Computed values

Compound  Space group  System  Method  Remark  Result
HfZrO4  Pc  Si on Hf's site next to a vacancy of O, polar orthorhombic phase, Hf and Zr in alternate (001) planes, charge 0, on the O site with 2 Hf at 2.04 to 2.13 Å and 1 Zr at 2.17 Å, atom: Hf with 6 O at 2.01 to 2.26 Å and 1 Si at 2.92 Å, 2.2 Å from the defect  PBEsol ΔSCF on r²SCAN geometries  such values missed their lab check, which had only other elements; the frozen core may make Hf's shifts 10 to 20% too large  Hf 4f core-level shift relative to the perfect crystal 0.01 eV
clean (110) surface of molybdenum  -  reaction Mo(CO)6 → Mo(CO)5* + CO* at a full inhibitor layer of pivalic acid (bound by tBuCOOH → C5H9O* + O* + ½ H2; 2.6 per nm²), less one molecule per cell,, 1.54 nm² cell, gas at 10 Pa  transition-state theory on r²SCAN+rVV10  not checked against measurements; with estimated vibrations  lg(k_rev/s⁻¹), T = 250 °C 3.1; log10 of the probability of reaction per gas-surface collision at 250 °C 0.0
first transition state in the aqueous cleavage of the Al-N bond of [Al(OH)3-NH2]⁻ (a cluster model of AlN in an alkali) by H3PO4  -  3 further explicit waters, etchant at 1 mol/L, a path on which the metal first binds the new group; at this point: Al-O forms  ωB97M-V/SMD//B3LYP-D4  -  Wiberg bond order between the central Al and the leaving N 0.40; central Al atomic charge (IAO) 1.52 e; IAO charge q(N) of the leaving atom -0.81 e; Wiberg index of the developing Al···O bond 0.13
surface reaction CHCHC(a) → CHCC(a) + H(a) on the N termination of ε-TaN(101̄1)  -  -  harmonic transition-state theory on rev-vdW-DF2  this method missed its lab check on barriers; a much lower path may exist  log10 k_fwd (s⁻¹) at 200 °C -3.0; log10 k_fwd (s⁻¹) at 300 °C 0.0; log10 k_fwd (s⁻¹) at 400 °C 2.1; log₁₀(k_−1/s⁻¹), reverse step, per site with θ = 1 for each reacting adsorbate, T = 300 °C -4.7
NiSi(010) (clean surface, Pnma indexing, b = shortest axis)  -  C atom (in CH3; bonded to 3 H, and to Si of the surface) of reacted AlMe2(OiPr) (split into C4H10AlO (on Ni and Si) and CH3 (on Si)), coverage 0.44 per nm²  RPBE ΔSCF on r²SCAN+rVV10 geometries  not checked against measurements; the thin slab distorts; the surface is metastable, as it has a lower form; other products may be lower  ΔE_B(C 1s) relative to C bonded to 3 H and Al in AlMe2(OiPr)(g), after adding the adsorbate-free surface's work function Φ -1.35 eV
clean (110) surface of tungsten  -  reaction [C7H18NSi]* + Hf(NMe2)4 → NMe2* + [C7H18NSi]Hf(NMe2)3* (Hf(NMe2)4 = tetrakis(dimethylamido)hafnium) at a full inhibitor layer of (diethylamino)trimethylsilane (bound by SiMe3(NEt2) → SiC7H18N* + ½ H2; 2.0 per nm²), 1.48 nm² cell  optB88-vdW//r²SCAN+rVV10  not checked against measurements  reaction energy to the adsorbed products, relative to the separated reactants -0.06 eV
gas-phase dissociative ionization e⁻ + SiH2(OSiMe3) → SiH2⁺ + OSiMe3 + 2 e⁻  -  -  PBE0-D3(BJ)//ωB97X-D3(BJ)  not checked against measurements  thermochemical threshold E_th(0 K) 13.47 eV
free-standing (001) slab of monoclinic (P21/c) HfO₂ with 2 cation layers  -  with 2 × (O replaced by 2 F) on each face per 26 Å² cell  r²SCAN+rVV10  not checked against measurements; the k-mesh can miss a band edge  ionization energy averaged over both surfaces 9.73 eV; EA (average of both surfaces) 3.97 eV; calculated bandgap energy (counting any surface states) 5.76 eV